Calculations on the (110) surface of Mg3Sc4Hf in P4/mmm (11.4 Å film) with optB88-vdW yield a DOS near EF (about ±0.2 eV) of 1.390 states/eV per atom.
With PBEsol, we obtain for Pr2Pt2In in P4/mbm, tetragonal a unit-cell parameter a of 7.705 Å, a c lattice constant of 3.755 Å, a density ρ of 11.72 g/cm^3, a mean distance to the closest neighbouring atom of 2.883 Å and a shortest interatomic contact of 2.851 Å.
With r²SCAN, we obtain for a Ni-on-Fe substitution (NiFe) in Ta2CrFe in Fm-3m, cubic (1-in-8 replacement) (remark: doubtful) a unit-cell parameter a of 6.118 Å, an average bond length at the dopant site (8 nearest neighbors) of 2.660 Å and an atomic volume change ΔΩ/Ω0 of 0.488 %.
With PET-OMat-S (machine-learned potential), we obtain for a Nb-on-Ta substitution (NbTa) in TaIrCoAl in P4mm, tetragonal (1-in-8 replacement) a substitutional energy of 0.1 eV.
Calculations on Y2FeIrGa4 in Amm2, orthorhombic with r²SCAN (remark: not the ground state) yield a DOS near EF (about ±0.2 eV) of 0.514 states/eV per atom, a degree of spin polarisation around EF of -25.91 % and a maximum site-projected spin moment of 2.691 Bohr magnetons.
Calculations on SrHN in I4mm with r2SCAN+SOC yield a hole eff. mass (directional harmonic avg.) of 0.902 m₀.
With r²SCAN, we obtain for Sc6O5 in C2/m a volume of 12 Å3/atom.
Calculations on a thin (110)-oriented layer of BaY2Ag3 (thickness ≈ 8 Å, indices referred to the ordered cell) with PBEsol yield an E_vac − EF of 2.9 eV.
With HSE06, we obtain for the (010) surface of La3In2Ga2 in C2/m (6.2 Å film) an E_vac − EF of 3.2 eV.
Calculations on the Ag2CuIn4(110) surface in C2/m, monoclinic (d_slab = 8.1 Å) with r2SCAN+SOC (remark: doubtful: it includes the strain energy of another functional's geometry) yield an E_surf of 0.8 J/m^2.
Calculations on the La2ScTiO6(010) surface in P2_1/c, monoclinic (d_slab = 11.3 Å) with HSE06 yield a calculated VBM–CBM gap of 2.0 eV.
With r²SCAN, we obtain for SnGeSe3 in P2_1/c, monoclinic (remark: doubtful: it includes the strain energy of another functional's geometry) an enthalpy of formation of -0.4 eV per atom.
Calculations on RbCuTe3 in C2/c with LDA (remark: doubtful: it includes the strain energy of another functional's geometry) yield an enthalpy of formation of -0.3 eV per atom.
With HSE06, we obtain for an As-on-Se substitution (AsSe) (site 3 of 4) in Cd5ZnS2Se4 in Cm, monoclinic (1-in-12 replacement) a calculated largest Eg near the Fermi energy of 1.245 eV and a calculated gap between the highest occupied and lowest unoccupied levels of 0.000 eV.
Calculations on the (110) surface of sodium ozonide (NaO3) in Imm2, orthorhombic (d_slab = 13.4 Å) with PBEsol (remark: doubtful: the cells may differ in a second way, such as a distortion that only some of them made, so their differences needn't come from the stated change) yield a DOS near EF (about ±0.2 eV) of 0.289 states/eV per atom.
Calculations on AgHg2AlS4 in I-42m, tetragonal with r²SCAN (remark: doubtful) yield a hole eff. mass (directional harmonic avg.) of 1.119 m₀.
Calculations on a Pt-on-Pd substitution (PtPd) in Ca3Pd4Al4 in I-42m, tetragonal (1-in-12 replacement) with r²SCAN yield a substitutional energy of -0.7 eV.
Calculations on a H-on-O substitution (HO) (2-fold site) in Ba3CaGe2O8 in P-3m1, trigonal (1-in-16 replacement) with PBEsol+D3 yield a total magnetic moment per cell of 1 Bohr magnetons and a maximum site-projected spin moment of 0.325 Bohr magnetons.
Calculations on a two-dimensional crystal of monoclinic gallium monotelluride (1 ML) with LDA yield an E_vac − E_CBM of 3.5 eV.
Calculations on ordered Hf0.5Ti0.5Ag5 in I4/mmm, tetragonal with LDA yield a DOS near EF (about ±0.4 eV) of 0.580 states/eV per atom.
With HSE06, we obtain for the Ga5PAs3Sb(010) surface in Imm2, orthorhombic (d_slab = 8.1 Å) a calculated direct band gap of 1.426 eV.
Calculations on a neutral O vacancy defect (VO) (next to 1 Nb and 1 Ta) in Sr2TaNbO6 in P4/mmm, tetragonal (30-atom simulation cell, with respect to the elemental phases) with r2SCAN+rVV10 yield a ΔEf of 6.5 eV.
Calculations on CdHg4ZnS6 in Cm with PBEsol yield a shear modulus (VRH average) of 18.11 GPa, a Young's modulus (Voigt–Reuss–Hill average) of 49.57 GPa, a Poisson's ratio (Voigt–Reuss–Hill average) of 0.369, an isotropic aggregate VP of 3.595 km/s, a transverse elastic wave velocity in the polycrystal of 1.639 km/s and a Debye temperature ΘD from the average sound velocity of 190.5 K.
With PET-MAD-S 1.6 (machine-learned potential), we obtain for the Fr4RbBr5(100) surface in Immm, orthorhombic (d_slab = 5.1 Å) an E_surf of 0.1 J/m^2.
With PBEsol, we obtain for Y3Cu2In3 in P-62m an enthalpy of formation of -0.4 eV per atom.
With MS-PBEl, we obtain for BeGeN2 in Pna21 (remark: doubtful: it includes the strain energy of another functional's geometry) an enthalpy of formation of -0.6 eV per atom.
With LDA, we obtain for an In-on-Zn substitution (InZn) (site 3 of 7) in MgZn7S7Te in P1, triclinic (1-in-14 replacement) (remark: doubtful: it includes the strain energy of another functional's geometry) a substitutional energy of 1.5 eV.
With PBEsol, we obtain for Ge substituting for P in Sr2CaP2O8 in R-3m (1 in 8) a total magnetic moment per cell of 0.999 Bohr magnetons and a maximum site-projected spin moment of 0.262 Bohr magnetons.
With GAM, we obtain for the ordered GaAs0.4Sb0.6(100) surface in I-4m2, tetragonal (d_slab = 6.3 Å) (remark: doubtful: it includes the strain energy of another functional's geometry) an E_surf of 0.4 J/m^2.
With r2SCAN+D3(BJ)-ATM, we obtain for the VNbO4(001) surface in I4_1/a, tetragonal (d_slab = 10.1 Å) a calculated VBM–CBM gap of 0.4 eV.
Calculations on an Au-on-Ni substitution (AuNi) (site 1 of 2) in CaNi4O8 in R-3m, rhombohedral (1-in-8 replacement) with PBEsol yield a DOS near EF (about ±0.4 eV) of 0.431 states/eV per atom, a degree of spin polarisation around EF of 36.81 %, a total magnetic moment per cell of 4.825 Bohr magnetons and a maximum site-projected spin moment of 1.449 Bohr magnetons.
With r²SCAN, we obtain for a Si-on-N substitution (SiN) (site 3 of 3) in KHgC3N3S3 in P2_1/m, monoclinic (16.7% Si doping) a unit-cell parameter a of 12.17 Å, a cell parameter along the b axis of 3.878 Å, a c lattice constant of 11.47 Å, a mean dopant–nearest-neighbour distance of 1.702 Å and an atomic volume change ΔΩ/Ω0 of 7.629 %.